DFT results

Pb4Ge3Sn (Amm2), at 1 GPa by GAM → D(E) averaged from about 0.2 eV below to about 0.2 eV above EF 0.304 states/eV per atom
NiCo2Ge2 (Pmma) by WC → D(E) averaged from about 0.2 eV below to about 0.2 eV above EF 0.687 states/eV per atom